First-principles data

compound, space group, experimental value, theory, calculated bandgap [eV]
BCoMnO5, C2, -, r2SCAN+U, 1.15
cesium magnesium germanide Cs2MgGe4, Imm2, -, HSE06 hybrid DFT, 1.72
yttrium manganese aluminum carbide YMn2AlC, Cmcm, -, GGA-PBEsol, 0.00
palladium antimonide Pd3Sb, I4/mmm, -, r2SCAN meta-GGA, 0.00
molybdenum silicide Mo9Si, P2/m, -, r2SCAN meta-GGA, 0.00
Na-Mg-Pb compound Na2Mg3Pb2, P-42c, -, r2SCAN meta-GGA, 0.00
V5O8, Pbca, -, r2SCAN+U, 0.00
GeN2Yb, I-42d, -, HSE06 hybrid DFT, 1.84
Pb7SnTe8, Fm-3m, -, GW (G₀W₀@r2SCAN), 0.83
Li8Mn3O15Si4, Cm, -, HSE06 hybrid DFT, 2.61
RbKAgO(NO3), P-1, -, HSE06 hybrid DFT, 2.31
NaNbF6, Fm-3m, -, HSE06 hybrid DFT, 7.64
zirconium molybdenum oxide ZrMo2O8, C2/m, -, HSE06 hybrid DFT, 4.28
magnesium niobium oxide Mg4Nb2O9, P-3c1, -, DD-r2SCANH with spin-orbit coupling, 6.46
Li8Mn3Ge4O15, P1, -, r2SCAN+U, 1.67
magnesium aluminum niobium oxide Mg2AlNbO6, R3, -, r2SCAN meta-GGA, 4.08
TaPd2Ge3, Pnma, -, r2SCAN meta-GGA, 0.00
iron zinc silicide Fe4ZnSi3, Im-3m, -, GGA-PBEsol, 0.00
Ni-Au compound Ni2Au, P4/nmm, -, r2SCAN meta-GGA, 0.00
La4NiMn3O12, R-3, -, r2SCANh, 1.20
ThMn2Ge2, I4/mmm, -, r2SCAN meta-GGA, 0.00
nickel cobalt oxide NiCoO3, R3, -, r2SCANh, 1.50
Mg2P3I, R-3m, -, HSE06 hybrid DFT, 2.72
K3Mg3Mn2P9Zn7, P3m1, -, HSE06 hybrid DFT, 0.69
Ti15MnC13, R3m, -, r2SCAN meta-GGA, 0.00
CuSnSbS4, P4122, -, r2SCAN+rVV10, 0.41
strontium osmium oxide SrOs2O6, R32, -, HSE06 hybrid DFT, 1.74
MgNi2CoO6, R3, -, r2SCAN+U, 1.30
C3F18LiP, P-1, -, GW (G₀W₀@r2SCAN), 13.57
chalcopyrite AgInS2, I-42d, "band gap = 1.9 eV (chalcopyrite, 298 K, low-temperature form)", HSE06 hybrid DFT, 1.48
vanadium chromium phosphide VCr2P3, P6_3/mcm, -, r2SCAN meta-GGA, 0.00
CuFe2Au2F14, P-1, -, HSE06 hybrid DFT, 3.27